Simulation summary

At the DFT-PBEsol level, RuPtNi2 in P4/mmm shows a formation energy per atom of 0.01 eV/atom.
According to DFT-r2SCAN, a neutral vacancy on the indium sublattice (12-fold site) in Y5RuIn4 in P4/mmm (cell size N_atoms = 40) (remark: doubtful: the result may have an error that comes from the set-up or the analysis) has an average outward relaxation of the first-neighbor shell around the defect of -0.052 Å.
According to r²SCAN-L, a neutral vacancy on the oxygen sublattice in K2FeO6I in Fm-3m (cell size N_atoms = 40) (remark: not the ground state; doubtful: the moment doesn't fit the electron count, so bands are partly filled on this k-mesh) has a total magnetization of the cell of 19.85 Bohr magnetons and a largest atomic spin magnetic moment of 3.930 Bohr magnetons.
According to PBEsol+DMFT, Nb2Ir2GaSb in I-42d has a long-time d-shell moment in the paramagnet (maximum over sites) of 0.000 Bohr magnetons and a max. d-shell μ_inst of 1.695 Bohr magnetons.
At the DFT-r2SCAN level, a substitutional aluminum impurity at the zinc site in Mg2ZnO3 in P42/mmc (site fraction 1/8) shows a lattice parameter along the a axis of 5.569 Å, a cell length c of 5.569 Å, a mean dopant–neighbour distance over the 4 closest atoms of 1.789 Å and a change in average atomic volume of -0.431 %.
At the PET-OMat-S (machine-learned potential) level, a substitutional scandium impurity at the gallium site in NaCl-type gallium nitride (site fraction 1/16) shows an energy of substitution of -3.57 eV.
According to rev-vdW-DF2, ordered Sb2PTe0.5S1.5 in Cm has a cell volume per atom of 24.9 Å3/atom.
At the DFT-HSE06 level, BaMgY2O5 (100) in Immm (7.5 Å thick film) shows an E_surf of 1.19 J m-2.
According to DFT-PBEsol, a substitutional erbium impurity at the molybdenum site in β-molybdenum digermanide in I4/mmm (site fraction 1/9) has a near-EF spin polarization of -37.33 %, a total magnetization of the cell of 2.56 Bohr magnetons and a largest atomic spin magnetic moment of 2.603 Bohr magnetons.
According to DFT-HSE06, ZrWMoN2 (010) in Cc (7.8 Å thick film) has a work function of 3.23 eV.
At the PET-OMat-S (machine-learned potential) level, TiPd2Sn (100) in I4/mmm (4.3 Å thick film) shows an E_surf of 1.17 J m-2.
At the DFT-PBEsol level, Y2HfRh2 (100) in P4/mbm (6.9 Å thick film) shows a work function of 3.41 eV.
At the DFT-HSE06 level, the (001) surface of NbIr in P21/m (4.9 Å film) shows a theoretical band gap of 0.00 eV. Experiment gives bulk NbIr (phase not stated) a band gap of 0 eV (a metal, no gap).
According to MS0, a neutral vacancy on the magnesium sublattice (next to 6 Al, 1 Ba and 7 Mg) in BaMg7Al5 in Cm (26-atom simulation cell, with respect to the elemental phases) (remark: doubtful: it includes the strain energy of another functional's geometry) has a formation energy E_f of 0.99 eV.
At the DFT-HSE06 level, ordered CuIn0.5Al0.5Te2 (100) in I-42m (15.2 Å thick film) shows a mean nearest-neighbor separation of 2.614 Å, a distance between the top and bottom atomic planes of the slab of 15.10 Å and a shortest interatomic distance of 2.530 Å.
At the DFT-HSE06 level, a substitutional manganese impurity at the titanium site (site 2 of 3) in Ti4Pt3 in R-3 (site fraction 1/16) shows a near-EF spin polarization of -0.21 %, a total magnetization of the cell of 1.557 Bohr magnetons and a largest atomic spin magnetic moment of 4.215 Bohr magnetons.